Simulation summary

compound & space group & theory & result \\
\hline
KOH·2H$_{2}$O & P4mm, no. 99 & r2SCAN+rVV10 & decomposition energy (negative if stable) -5 meV per atom \\
Os$_{2}$TaTi & P4/mmm, no. 123 & PBE & decomposition energy (negative if stable) 2 meV per atom \\
U$_{4}$BC$_{3}$ & C2/m, no. 12 & r2SCAN & decomposition energy (negative if stable) 11 meV per atom; DOS at the Fermi level 0.98 per eV per atom \\
VRh$_{2}$Ge & I4/mmm, no. 139 & PBE & decomposition energy (negative if stable) -10 meV per atom \\